Simulation summary

crystal  space group  system  theory  Na off-site displacement Δr [Å]
cubic BAs  F-43m  Na on B's site, charge -2, Na relaxed off the site, like an interstitial beside a vacancy  r2SCAN  1.56